First-principles data

Compound  Symmetry  System  Method  Remark  Result
Ir$_3$PtAl$_4$  P4/mmm, no. 123  (110) surface, 6.2 Å film  DFT-HSE06  doubtful: it includes the strain energy of another functional's geometry  surface energy σ 2.32 J/m2
SrRu$_2$O$_6$  P$\bar{3}$1m, no. 162  Al at the O position (Al$_\text{O}$), 5.56% Al  HLE17  -  reflectance at 589 nm 9.318 %; index of refraction at 589 nm 1.798; 589 nm extinction coefficient 0.320; index of refraction at 193 nm 2.027; 193 nm extinction coefficient 1.584
Rh5AgIn4  P4/mmm  (110) surface, 9.0 Å film  DFT-r2SCAN  -  electron work function 4.60 eV
ScZnIn  P31m, no. 157  Mg at the Zn position (Mg$_\text{Zn}$) (next to 3 In and 6 Sc), 1 in 9  optPBE-vdW  doubtful: it includes the strain energy of another functional's geometry  substitution energy 0.45 eV
Ca2RhF8  C2/m  (001) surface, 12.7 Å film  DFT-r2SCAN  -  E$_{vac}$ − E$_{VBM}$ 6.50 eV
LaRuZn  -  (10$\bar{1}$0)-oriented slab, about 12 Å thick (on the ordered crystal's own axes)  DFT-PBEsol  -  unit cell dimension a 4.185 Å; b lattice parameter 6.934 Å; mean NN distance 2.658 Å; distance between the outermost atomic planes 10.97 Å
TiGe3O8  P2/m  neutral Ge vacancy (site 1 of 2), 48-atom cell, from the pure elements  DFT-PBEsol  -  formation enthalpy 11.33 eV
V$_2$CoNi$_2$Si$_4$  I4mm, no. 107  (100) surface, 5.7 Å film  DFT-r2SCAN  -  electron work function 4.49 eV
PtAu$_3$In$_2$  C2/m, no. 12  (100) surface, 6.3 Å film  DFT-r2SCAN  -  electron work function 4.47 eV
Cs$_2$KMoBr$_6$  Fm$\bar{3}$m, no. 225  -  LDA+SOC  -  magnetic moment per atom 0.30 μB per atom
LaAuAs  P63/mmc  Si substituting for As, 1 in 8  vdW-DF-cx  doubtful: it includes the strain energy of another functional's geometry  substitution energy -0.04 eV
ordered Zn$_{0.6}$Cd$_{0.4}$S$_{0.6}$Se$_{0.4}$  Immm, no. 71  -  DFT-r2SCAN  doubtful: the cell and its end members may not have kept one structure  ΔE$_{mix}$ vs. Immm Cd$_5$S$_3$Se$_2$ and Immm Zn$_5$S$_3$Se$_2$ 36.39 meV/atom
HfPo  P6$_3$/mmc, no. 194  -  DFT-HSE06  -  electronic density of states near the Fermi level (within about 0.4 eV) 0.328 states/eV per atom
ordered Hf$_{0.5}$Ti$_{0.5}$B$_2$  I$\bar{4}$m2, no. 119  -  DFT-PBEsol  without LO-TO splitting  highest Γ-point phonon frequency 916 cm⁻¹
Rh3Ni2Pt2  Cmcm  -  PET-OMat-S (machine-learned potential)  -  heat of formation -0.02 eV per atom
Sb$_2$AsS$_2$  C2/m, no. 12  Al at the S position (Al$_\text{S}$) (3-fold site), 5% Al  rVV10  -  unit cell dimension a 11.10 Å; b lattice parameter 4.060 Å; length of lattice vector c 12.72 Å; average nearest-neighbor distance at the 3-coordinate dopant site 2.777 Å; change in cell volume per atom 0.558 %